Simulation summary

Task: estimate the transition-state theory on rev-vdW-DF2//r2SCAN+rVV10 result for the reaction Ru(EtCp)2 → C14H17Ru* + H* (by C-H scission; Ru(EtCp)2 = bis(ethylcyclopentadienyl)ruthenium) at a full inhibitor layer of pyridine (bound by pyridine → C5H4N* + ½ H2; 4.6 per nm²) on clean Mo(110) (1.54 nm² cell, gas at 10 Pa) (remark: not checked against measurements; assumes that the H is carried off; the inhibitors move aside, over an unknown barrier; with estimated vibrations).
Answer: log10 of the net rate per site in s⁻¹, ignoring competing reactions (150 °C) -13.9, log10 of the net rate per site in s⁻¹, ignoring competing reactions (250 °C) -11.6 and log10 of the net rate per site in s⁻¹, ignoring competing reactions (350 °C) -9.9

Q: What does HSE06 on r2SCAN geometries give for an O vacancy holding one H (charge 0; as H on metal; the missing O was bonded to 1 Ga and 2 Zn; nearest metals Ga at 1.6 Å, Zn at 1.7 Å, Zn at 2.3 Å, Ga at 3.2 Å and Ga at 3.4 Å) in amorphous Ga-Zn oxide (Ga:Zn = 1:1) (remark: not checked against measurements; a learned potential made the glass; this form is never the stable one in HSE06)?
A: The standard deviation of the whole ESR pattern from In, Ga and H hyperfine splittings is 28.2 mT, the standard deviation of the whole ESR pattern from In, Ga and H hyperfine splittings (without the nucleus that adds most) is 2.9 mT and the participation ratio of the spin (as a share of a cell of about 160 atoms) is 0.037.

Task: estimate the rev-vdW-DF2//r2SCAN+rVV10 result for the reaction HF(g) → HF(surface, split or whole) on Si(111), with one H on each top Si atom, after adsorbing 5.2 HF per nm² (1.15 nm² cell) (remark: r2SCAN+rVV10 missed its lab check on metals; a rebuilt layer, which a real surface needn't reach).
Answer: mean reaction energy (from zero up to this coverage) -0.98 eV and mean reaction energy (from 3.5 per nm² up to this coverage) -0.89 eV

Q: What does r2SCAN ΔSCF on HSE06 geometries give for an In atom (bonded to 5 O at 2.02 to 2.25 Å; 2.6 Å from the defect's centre; 1.0 Å into the amorphous InGaZnO4 from the interface) at an O vacancy with added H (charge +2; spin moment 1 μB; 1.4 Å into the amorphous InGaZnO4 from the interface) in a stack of SiO2 on InGaZnO4 (both amorphous) (remark: atoms' shifts narrowly missed their lab check; one small model of the interface; the mean of any spin-split line; includes a wider rearrangement of the stack; atoms move off their sites; the passivant doesn't stay bonded at the defect)?
A: The core-level In 3d binding-energy shift (relative to the mean line inside the amorphous InGaZnO4 without the defect) is 1.13 eV.

Task: estimate the scalar-relativistic r2SCAN result for a pair of neutral S and Mn atoms in vacuum (lowest electronic state found, spin-unrestricted).
Answer: net number of unpaired spins (1.1 Å apart) 5, net number of unpaired spins (1.2 Å apart) 5, net number of unpaired spins (1.3 Å apart) 5, net number of unpaired spins (1.4 Å apart) 5, net number of unpaired spins (1.5 Å apart) 5 and net number of unpaired spins (1.6 Å apart) 5

Q: What does rev-vdW-DF2//r2SCAN+rVV10 give for the reaction HCl(g) → HCl(surface, split or whole) on rearranged, otherwise clean β-Ga2O3(010) slab with HCl adsorbed at an areal density of 0.7 nm⁻² (1.37 nm² cell) (remark: not checked against measurements; a rebuilt layer, which a real surface needn't reach)?
A: The mean reaction energy (from zero up to this coverage) is -2.06 eV.

Task: estimate the ωB97M-V with measured sublimation enthalpies result for the reaction Ru(CH2CHCH2)2(cod)(g) + 14 HCOOH(g) → Ru(s) + 28 CO(g) + 25 H2(g) (cod: 1,5-cyclooctadiene) (remark: this method missed its lab check).
Answer: reaction enthalpy at 298 K 21.66 eV

Task: estimate the optB88-vdW//rev-vdW-DF2 result for O–O bond breaking (O2* → 2 O*) on Rh(111) at an acac precoverage of 1.3 per nm² (1.57 nm² cell, acac: acetylacetonate) (remark: the same calculation in rev-vdW-DF2 missed its lab check on clean surfaces' barriers; any barrier to entering the layer is left out).
Answer: energy of the transition state relative to the gas-phase reactant -1.78 eV

Task: estimate the hybrid DFT (HSE06) result for interstitial H near the interface of SiO2 on the polar faces of 4H-SiC (1.5 Å into the amorphous SiO2 from interface 2, the C face, (000-1), of 4H-SiC against SiO2, bonded to 2 O at charge +1, bonded to 1 O at charge -1, Fermi level at the VBM of 4H-SiC, against H2 molecules) (remark: one site in one model; includes a wider rearrangement of the stack; the H stays a proton, with its electrons on the stack's own atoms; not converged with the cell's size; its depth differs with its charge; not checked against measurements).
Answer: formation energy (charge -1) 2.46 eV

Task: estimate the LAK on r2SCAN geometries result for a Zn atom (bonded to 4 O at 1.89 to 2.07 Å) in amorphous InGaZnO4 of low density (4.75 g/cm³) (defect-free, quenched sample 4) (remark: such values missed their lab check; a learned potential made the glass).
Answer: quadrupole coupling C_Q of ⁶⁷Zn -20.6 MHz

Q: What does r2SCAN on r2SCAN+rVV10 geometries give for intact adsorbed tBuCOOH on clean TiN(100) (coverage 0.86 per nm²) (remark: at best metastable, as a reacted form is lower)?
A: The work function with the adsorbate is 2.72 eV.

Task: estimate the PBEsol on r2SCAN+rVV10 geometries result for a vacancy of O at the 180° domain wall on (110) in polar orthorhombic (Pca21) HfO2 (with the tetragonal pattern reversed and the polar layers in register, charge 0, defect at (0.25, 0.75, 0.25) of the non-polar parent's cell, 3-fold O site, one defect per 73 Å² of wall, wall moving with oxygen crossing the cation plane) (remark: not checked against measurements; depends on the cell's width).
Answer: barrier for the wall to step through the defect (easier direction) 0.254 eV, barrier for the wall to step through the defect (harder direction) 0.495 eV, highest overall climb for the wall to pass the defect (easier direction) 0.574 eV, highest overall climb for the wall to pass the defect (harder direction) 0.575 eV and barrier for the same area of wall without the defect 0.276 eV